First-principles data

Task: estimate the r²SCAN result for Li₃Mg₂Be₂Al₃S₁₀ (space group P2₁).
Answer: mean atomic volume 19.4 Å3/atom

Task: estimate the r²SCAN+rVV10 result for InHF2 (space group Pnma).
Answer: mean atomic volume 14.4 Å3/atom

Q: What does r²SCAN+rVV10 give for Ta₂₈HgTe₄Se₄ (space group P4mm)?
A: The mean atomic volume is 20.8 Å3/atom.

Q: What does r²SCAN give for ThZnAsN (space group R3̄m)?
A: The mean atomic volume is 19.2 Å3/atom.

Task: estimate the r²SCAN result for YCuO₃ (space group Pbcm) (non-spin-polarized).
Answer: mean atomic volume 12.1 Å3/atom

Task: estimate the r²SCAN result for TiTaAuN (space group R-3m).
Answer: mean atomic volume 13.9 Å3/atom

Task: estimate the r²SCANh result for CuGa₁₄TaN₁₆ (space group Pmm2).
Answer: mean atomic volume 11.5 Å3/atom

Q: What does r²SCAN give for La₂Zr₃N₄ (space group R3̄m)?
A: The mean atomic volume is 16.0 Å3/atom.

Q: What does r²SCAN+rVV10 give for CsThIr₃Si₃ (space group P4/nmm)?
A: The mean atomic volume is 23.7 Å3/atom.

Task: estimate the r²SCAN result for Sc₂CuSi (space group Pmc2₁).
Answer: mean atomic volume 18.2 Å3/atom

Q: What does r²SCAN give for Gd₈Si₈O₂₇ (space group P1)?
A: The mean atomic volume is 12.5 Å3/atom.

Q: What does r²SCAN give for Cr₃TeSe₃ (space group P6₃/m)?
A: The mean atomic volume is 24.4 Å3/atom.

Q: What does HSE give for ScIn₂(BO₃)₃ (space group P3̄c1)?
A: The mean atomic volume is 10.3 Å3/atom.

Task: estimate the r²SCAN result for Zr3C2Bi2 (space group P-3m1).
Answer: mean atomic volume 20.7 Å3/atom

Task: estimate the r²SCAN result for Ta₂₇C₂₆O (space group Fm3̄m) (non-spin-polarized).
Answer: mean atomic volume 11.1 Å3/atom

Q: What does r²SCANh give for RaBa₁₄Bi₆In₆UO₄₂ (space group R3̄)?
A: The mean atomic volume is 15.6 Å3/atom.

Q: What does r²SCAN+rVV10 give for MgTa6S3 (space group I4/mmm)?
A: The mean atomic volume is 17.7 Å3/atom.

Task: estimate the r²SCAN result for Ba2YRe2Co2Si4 (space group I-4m2).
Answer: mean atomic volume 22.8 Å3/atom

Task: estimate the r²SCAN result for Sc₅Pt₂₆Te₁₀ (space group I4̄).
Answer: mean atomic volume 20.6 Å3/atom

Task: estimate the r²SCAN result for Tl4Sr3O5 (space group C2/m).
Answer: mean atomic volume 20.9 Å3/atom

Task: estimate the r²SCAN+rVV10 result for Cs₂(SH)(SeH) (space group P4₂/m).
Answer: mean atomic volume 26.4 Å3/atom

Q: What does r²SCAN give for Li₂Co₁₂Ni₇ (space group P2/m)?
A: The mean atomic volume is 10.7 Å3/atom.

Q: What does r²SCAN give for YPt₄Cu₆Au₂ (space group Immm)?
A: The mean atomic volume is 14.7 Å3/atom.

Task: estimate the r²SCAN+U result for MnPdTeO₆ (space group P312).
Answer: mean atomic volume 11.3 Å3/atom